When the (110) surface of Fe2PtNi in Pmmm (6.4 Å film) is calculated with PBE, the magnetic moment is 1.72 μB per atom.
We ran PBEsol on NaLiO4 in P2/m and found that its lowest optical phonon at the zone centre (negative if imaginary) is 94.76 cm⁻¹.
We ran PBEsol+D3(BJ) on a sheet of CdI2-type MgBr2 (4 layers) and found that its ionization energy is 7.02 eV.
When Li7Au2N3 in R-3m is calculated with PET-MAD-S 1.6 (machine-learned potential), the volume is 11.5 Å³ per atom.
When Si(Ge) (next to 3 Ge and 1 Sn) in SnGe2C in R3m (1 in 14) is calculated with PBEsol, the lattice constant a is 3.763 Å, the lattice constant c is 18.72 Å, the mean distance from the doped site to its 4 nearest neighbours is 2.402 Å and the change in volume per atom is -0.488 %.
We ran PBE+D3(BJ) on a sheet of ZrSnSe4 in C2/m (1 layer) and found that its work function is 5.82 eV.
When the (11-20) surface of ordered SnS0.5Se0.5 in R-3m (4.2 Å film) is calculated with PBEsol (remark: doubtful: it includes the strain energy of another functional's geometry), the surface energy is 0.21 J/m².
When the (100) surface of Ru4Cu3Al3 in C2/m (7.3 Å film) is calculated with PBEsol (remark: doubtful: the cells may differ in a second way, such as a distortion that only some of them made, so their differences needn't come from the stated change), the density of states within about 0.2 eV of the Fermi level is 0.853 states/eV per atom.